Calculated properties

a triclinic As23Te2S24Br23(201) slab in P1 was studied in r2SCAN+rVV10, where its surface energy per unit area equals 0.14 J/m^2.

a monoclinic MgBeSi2N4(100) slab in Pc was studied in DFT-r2SCAN, where its surface energy per unit area equals 2.25 J/m^2.

The (110) surface of κ-Ga2O3 in Pna21 was studied in DFT-r2SCAN, where its surface energy per unit area equals 1.46 J/m^2.

a tetragonal NdMgGa2(112) slab in I41/amd was studied in DFT-r2SCAN, where its surface energy per unit area equals 1.10 J/m^2.

The (010) surface of CsPd2Rh2O8 in P21/m was studied in DFT-r2SCAN, where its surface energy per unit area equals 0.20 J/m^2.

Within DFT-r2SCAN, a CdSc2S4 thiospinel(311) slab is found to have a surface energy per unit area of 0.74 J/m^2.

a tetragonal PaV2Si2C(102) slab in P4/mmm was studied in DFT-PBEsol, where its surface energy per unit area equals 2.42 J/m^2.

an orthorhombic LiMgGaP2(100) slab in Fdd2 was studied in DFT-r2SCAN, where its surface energy per unit area equals 0.68 J/m^2.

Within DFT-r2SCAN, the (10-11) surface of LaY2Pt9 in R-3m is found to have a surface energy per unit area of 1.67 J/m^2.

Within DFT-r2SCAN, an orthorhombic CsPt4Ge3(010) slab in Cmcm is found to have a surface energy per unit area of 0.31 J/m^2.

an α-molybdic oxide(001) slab in Pnma was studied in r2SCAN+U, where its surface energy per unit area equals 0.43 J/m^2.

a trigonal MoB2S4(01-11) slab in P3m1 was studied in r2SCAN+rVV10 (remark: may be polar), where its surface energy per unit area equals 0.99 J/m^2.